{"formula": "Al3NiPt", "sg": "No. 156", "xc": "r2SCAN", "lattice constant a [Å]": 4.118, "lattice constant c [Å]": 5.029}
{"formula": "Pb3Mg3S4Se2", "sg": "No. 5", "case": "neutral selenium-on-sulfur antisite (SeS) (3-fold site), 36-atom cell", "xc": "HSE06", "calculated widest gap near the Fermi level [eV]": 1.764, "calculated gap between filled and empty levels [eV]": 1.764}